DFT results

Calculations on the removal of one surface atom as NH3(g) on AlN(10-10), with one NH2 on each top Al and one H on each top N, after adsorbing 6.5 HCl per nm² (surface unit cell of 0.93 nm²) with rev-vdW-DF2//r2SCAN+rVV10 (remark: not checked against measurements; an upper bound) yield a minimum removal energy over the sites sampled, any ligands coming from the surface of 0.78 eV.